Calculations on Al/Ni-terminated NiAl(110) with adsorbed NCH2CH2N with rev-vdW-DF2 yield a net Bader charge on the adsorbate of -2.61 e, a work function change on adsorption (one adsorbate per 0.94 nm²) of -0.58 eV and a highest harmonic wavenumber of the adsorbate of 2942 cm-1.
With r²SCAN+rVV10, we obtain for S-covered Ir(111) at a coverage of 15.7 S atoms/nm², starting from the clean surface (in-plane supercell area: 0.76 nm2) (remark: a rebuilt layer, which a real surface needn't reach; from a provisional projection) a mean ICOHP of the intact back bonds to Ir before the modification (lifted surface Ir bonded to 4 S of the added atoms) of -1.57 eV and a mean ICOHP of the intact back bonds to Ir after the modification (lifted surface Ir bonded to 4 S of the added atoms) of -1.09 eV.
Calculations on gaseous HfCpH3⁻ (doublet, anion of: (cyclopentadienyl)trihydridohafnium) with ωB97X-D3(BJ) yield a Hirshfeld charge on the Hf atom of 0.21 e, a Hirshfeld charge on the cyclopentadienyl ligand of -0.44 e, a least positive Hirshfeld charge on one lone H on the central Hf of -0.27 e, a most positive Hirshfeld charge on one lone H on the central Hf of -0.25 e, a Hirshfeld spin population on the Hf atom of 0.62 and a Hirshfeld spin population on the cyclopentadienyl ligand of 0.32.
Calculations on InP:Si (F-43m, [Si] = 1.2×10²¹ cm⁻³, 6.25% of the In sublattice) (periodic supercell, dopant charge state q = 0, undoped r2SCAN+rVV10 cell parameters, site point group -43m) with DFT (r2SCAN) (remark: not checked against measurements) yield a mean nearest-neighbor distance of Si of 2.311 Å, a displacement of Si from the lattice site of 0.00 Å and a mean nearest-neighbor distance of the replaced atom in the undoped host of 2.549 Å.
Calculations on the dissociation of adsorbed CH3NH into adsorbed CH3N and H on the Al/Co-terminated CoAl(110) surface with r²SCAN+rVV10//rev-vdW-DF2 (remark: not checked against measurements; the slab's lower magnetic state isn't used) yield a reaction energy (each species adsorbed separately) of -0.81 eV.
Calculations on a 3-layer stack of BN in Ab Ca Ab stacking (planes listed from the bottom, A/B/C for anions, doped via symmetric top and back gates, Fermi-Dirac smearing of 300 K, atomic coordinates frozen) with r²SCAN+rVV10 (remark: not checked against measurements) yield a share of the carriers on layer 1 from the bottom with 0.3×10¹³ holes per cm² of 0.16, a share of the carriers on layer 2 from the bottom with 0.3×10¹³ holes per cm² of 0.69 and a share of the carriers on layer 3 from the bottom with 0.3×10¹³ holes per cm² of 0.16.
With r²SCAN + a Boltzmann size-effect model, we obtain for the scandium germanide ScGe in Cmcm, No. 63 ((101)-oriented single crystal, current direction [10-1], completely diffuse boundary scattering at the surfaces) (remark: not checked against measurements; its bulk resistivity comes from a calculation that missed its lab check) a thin-film resistivity at 295 K (5 nm thick) of 71.3 μΩ cm, a thin-film resistivity at 295 K (10 nm thick) of 55.9 μΩ cm and a thin-film resistivity at 295 K (20 nm thick) of 47.3 μΩ cm.
With transition-state theory on r²SCAN+rVV10, we obtain for the reaction N2H4 → NHNH2* + H* (dissociative adsorption) on bare Si(100), with buckled dimers (p(2×2)) (computational cell spanning 1.18 nm^2) (remark: this method missed its lab check on barriers) a log10 of the rate constant of crossing the barrier in s⁻¹ (from the adsorbed state, 100 °C) of 3.8, a log10 of the rate constant of crossing the barrier in s⁻¹ (from the adsorbed state, 200 °C) of 5.7, a log10 of the rate constant of crossing the barrier in s⁻¹ (from the adsorbed state, 300 °C) of 6.9 and a log10 of the rate constant of crossing the barrier in s⁻¹ (from the adsorbed state, 400 °C) of 7.7.
Calculations on Si at the Ir(111)/α-quartz SiO2(0001) coincidence interface with O-terminated SiO2 (1 solute per 0.83 nm², 13:4 surface unit cell match, twist angle 13.9°, SiO2 strain -0.4% and -0.4%) with DFT (r2SCAN) (remark: not checked against measurements; an idealized interface, with no sites tried inside the SiO2; the partner has distorted; a lower, rearranged form isn't counted) yield a segregation energy from a substitutional site in bulk Ir (negative if bound) (most stable site) of -3.22 eV.
With hybrid DFT (HSE06), we obtain for an O vacancy near the interface of amorphous ZrO2 on amorphous Al2O3 (3.0 Å into the amorphous Al2O3 from interface 1, at a site bonded to 3 Al) (remark: one site in one model; a metastable level; this method missed its lab check) a transition level above valence band of amorphous ZrO2 (+1/0) of 3.88 eV, a transition level below conduction band of amorphous ZrO2 (+1/0) of 1.18 eV, a transition level above valence band of amorphous Al2O3 (+1/0) of 3.83 eV and a transition level below conduction band of amorphous Al2O3 (+1/0) of 1.61 eV.
With r²SCAN+rVV10, we obtain for an O₂Si≡Si• centre near the SiO2/Si(110) interface (1.4 Å into the amorphous SiO2 from interface 1, total charge 0, reaction: Si-H + H2O → Si-OH + H2) (remark: one path at one site in one model; the products have a lower arrangement; not checked against measurements) a reverse barrier of 1.74 eV and a reaction energy (final less initial state) of -0.09 eV.
With ωB97M-V//r²SCAN+rVV10, we obtain for the reaction LaI2* + F* + SiI4(g) → LaI3* + SiFI3(g) at a top La atom (originally bonded to 9 F) on (0001) surface of LaF3 (in-plane supercell area: 1.33 nm2) (remark: not checked against measurements) a reaction energy of the ligand's uptake of -0.74 eV.
Calculations on the reaction O-H* + Ru(chd)(CO)3 → O-Ru(CO)3(chd·H)* (Ru(chd)(CO)3 = tricarbonyl(1,3-cyclohexadiene)ruthenium) on amorphous SiO2 with a methylated surface, used as a model of SiOCH, having 2.8 Si-CH3 and 1.4 OH per square nanometer (1.45 nm² periodic slab model) with r²SCAN+rVV10 (remark: not checked against measurements; one patch of a glass that a learned potential made; the slab may have a lower form) yield a reaction energy (from the separated reactants to the adsorbed products) of -0.48 eV.
Calculations on the gas-phase reaction LaFCl2 → LaCl2 + F with a collision-limit estimate on r²SCAN-D4//PBE0-D3(BJ) (remark: not checked against measurements) yield a log10 of an upper bound on the high-pressure rate constant in s⁻¹ (200 °C) of -56.6, a log10 of an upper bound on the high-pressure rate constant in s⁻¹ (300 °C) of -43.9 and a log10 of an upper bound on the high-pressure rate constant in s⁻¹ (400 °C) of -34.9.
With r²SCAN+rVV10, we obtain for the reaction Ru(EtCp)2 → C14H17Ru* + H* (by C-H scission; Ru(EtCp)2 = bis(ethylcyclopentadienyl)ruthenium) at a full inhibitor layer of pyrrole (bound by pyrrole → C4H4N* + ½ H2; 4.0 per nm²), less one molecule per cell, on bare Cu(111) (1.48 nm² cell) (remark: not checked against measurements) a transition-state energy (relative to the separated reactants) of 0.58 eV, an activation barrier (from the adsorbed state) of 1.69 eV, a shift of the transition-state energy by the inhibitor (inhibited less uninhibited surface, each at its best site) of 0.62 eV and a reaction energy (from the separated reactants to the adsorbed products) of 0.22 eV.
With PBEsol (partly with r²SCAN force constants) + T-matrix and Boltzmann transport, we obtain for Au_{C} in 3C-SiC (+3 charge state, excluding phonon scattering by free carriers) (remark: the same calculation in r2SCAN missed its lab check on dopants that give free carriers; the defect's scattering is probably a little low; from a small supercell, whose images affect the defect strongly) a lattice thermal conductivity at 300 K (1e17 defects/cm³) of 480 W/(m K), a lattice thermal conductivity at 300 K (1e18 defects/cm³) of 462 W/(m K), a lattice thermal conductivity at 300 K (1e19 defects/cm³) of 366 W/(m K) and a lattice thermal conductivity at 300 K (1e20 defects/cm³) of 151 W/(m K).
With CCSD(T)//ωB97X-D3(BJ), we obtain for the gas-phase dissociative ionization e⁻ + MoMeCl4 → MoCl4⁺ + CH3 + 2 e⁻ (remark: not checked against measurements; some of this molecule's thresholds have a large triples correction) a thermochemical threshold energy at 0 K of 9.84 eV.
With DD-r²SCAN, we obtain for Se on O's site in monoclinic HfO2 in P21/c (on the O site with 3 Hf neighbours at a mean 2.08 Å, net spin 0 μB at charge 0 and 1 μB at charge -1) (remark: from an extrapolated curve; such values missed their lab check) a relaxation energy (charge -1, from the geometry of charge 0) of 0.70 eV and a Huang Rhys factor (charge -1, from the geometry of charge 0) of 19.
With r²SCAN+rVV10, we obtain for w-Al0.75Sc0.25N:Gd with Gd at 8.33% of cation sites (σ = 0, single SQS configuration, Al32Sc12Gd4N48) (remark: this method missed its lab check) an optical permittivity perpendicular to c of 5.11 and an optical permittivity along c of 5.28.
Calculations on a dangling bond on an N atom bonded to two Ga and one Al, near SiO2/polar-Al0.25Ga0.75N interfaces (SiO2/Al0.25Ga0.75N interface 2, nitrogen-polar (000-1) orientation of the Al0.25Ga0.75N, 1.1 Å into the Al0.25Ga0.75N) with HISS (remark: one site in one model; the same calculation in HSE06 failed its lab check on Si and SiC) yield a transition level above valence band of Al0.25Ga0.75N (0/-1) of 2.21 eV.
Calculations on the elementary step Ti(CH3CH(CH2)CH3)(CH3)Cl2* → Ti(CH3)Cl2* + CH3CH(CH2)CH3* over γ-TiAl(110) with Al termination with harmonic transition-state theory on r²SCAN+rVV10//rev-vdW-DF2 (remark: the same calculation in rev-vdW-DF2 missed its lab check on barriers; the saddle has no imaginary mode on a rigid slab; the energy of spin polarization is rev-vdW-DF2's; the slab's lower magnetic state isn't used) yield a log10 of the forward rate constant in s⁻¹ (200 °C) of 6.6, a log10 of the forward rate constant in s⁻¹ (300 °C) of 7.8 and a log10 of the forward rate constant in s⁻¹ (400 °C) of 8.7.
With ωB97M-V//PBE0-D3(BJ), we obtain for the gas-phase reaction RuHF2 → RuF + HF (remark: not checked against measurements; spin-orbit coupling is treated only roughly) a reaction enthalpy at 298 K of 172.5 kJ/mol, a Gibbs energy of reaction at 298 K and 1 bar of 137 kJ/mol, a Gibbs energy of reaction at 500 K and 1 bar of 113 kJ/mol and a Gibbs energy of reaction at 700 K and 1 bar of 88 kJ/mol.
Calculations on atomic H on the Al(111) surface (2.0 H atoms/nm², most stable site) with RPBE on rescaled rev-vdW-DF2 geometries (remark: the same calculation in rev-vdW-DF2 missed its lab check on pure metals) yield an adsorption energy (H taken from gaseous ½ H2, negative if exothermic) of 0.35 eV.
With ωB97X-D3(BJ), we obtain for gaseous V(NEtMe)4 (name: tetrakis(ethylmethylamido)vanadium) a zero-point energy of 12.100 eV.
With DFT (r2SCAN), we obtain for the 8 non-hydroxyl O atoms (those within 4 Å of the defect) at interstitial H (charge -1; as a hydroxyl; nearest metals Zn at 2.4 Å, Zn at 2.4 Å, Zn at 2.4 Å, Zn at 2.9 Å and Zn at 3.0 Å) in InGaZnO4 with an amorphous structure (remark: not checked against measurements; a learned potential made the glass; metals trap two of the electrons, and in HSE06 such forms are almost never as stable as charge +1; includes a lasting rearrangement of the glass; without the cell's charged background, about 0.2 eV higher per unit of positive charge) a mean initial-state O 1s binding-energy shift (relative to the same atoms without the defect) of -0.22 eV.
Calculations on interstitial F (F_{i}) diffusion in palladium silicide Pd2Si in P-62m, No. 189 (at the top of the highest barrier on the 3D diffusion pathway, 1 Si neighboring F) with DFT (r2SCAN) yield a shortest F-Si distance of 1.67 Å, a distance of F from the nearest ideal Si site of 1.37 Å and a length of F's hop of 3.03 Å.
Calculations on the MnP-type NiSi(010) / hcp Ti(0001) junction (listed from the bottom up, matched at 1:4 surface cells, strained by up to 2.7%, each crystal's close-packed rows turned from the last one's by 13°) with RPBE (remark: the same calculation in r2SCAN missed its lab check; an idealized interface; a lower structure may exist) yield a work of adhesion (between the lower NiSi and the upper Ti) of 3.85 J/m².
Calculations on an O atom (bonded to 2 Ga and 2 Zn; 3.40 Å from the defect) at interstitial H (charge +1; as a hydroxyl; nearest metals Zn at 2.3 Å, Zn at 2.5 Å, Ga at 2.5 Å, In at 2.9 Å and Ga at 3.0 Å) in amorphous 1:1:2 indium-gallium-zinc oxide with DFT (r2SCAN) (remark: not checked against measurements; a learned potential made the glass; without the cell's charged background, about 0.2 eV higher per unit of positive charge; with the core hole its sign may differ) yield an initial-state O 1s binding-energy shift (relative to its element's mean in the defect-free film) of 0.13 eV and an initial-state O 1s binding-energy shift (relative to the same atom without the defect) of 0.11 eV.
Calculations on interstitial Ar in monoclinic ZrO2 in P21/c with DD-RSH-CAM (remark: the carriers may be the host's own; a lower state may be missing; a charge may not be stable; a further charge may be stable; this method missed its lab check) yield a lowest stable charge of -1 e.
Calculations on β-Si3N4(0001) (6.0 NH2/nm², 6.0 NH/nm²) after uptake of 1.3 HCl/nm² (in-plane supercell area: 1.50 nm2) with HSE06//r²SCAN+rVV10 yield a shift of the vacuum level from the unmodified surface (against the potential deep in the slab) of 1.75 eV.
Calculations on an O atom (bonded to 3 In; 3.09 Å from the defect) at interstitial H (charge -1; as H on metal; nearest metals In at 1.8 Å, Ga at 2.3 Å, Ga at 2.7 Å, Zn at 2.8 Å and Zn at 3.0 Å) in amorphous In-Ga-Zn oxide (In:Ga:Zn = 4:2:3) with HSE06 on r²SCAN geometries (remark: such values missed their lab check; a learned potential made the glass; usually not the lowest form at this charge) yield a quadrupole coupling C_Q of ¹⁷O of 5.37 MHz.
With PBEsol on r²SCAN geometries, we obtain for Li_{Ti} in titanium silicide TiSi2 in Fddd, No. 70 (rich limits from the elemental reference phases or the onset of spontaneous vacancy formation, neglecting secondary compound phases) (remark: not checked against measurements) a solution energy (Ti-rich, Li from bulk Li) of 2.77 eV and a solution energy (Si-rich, Li from bulk Li) of 0.76 eV.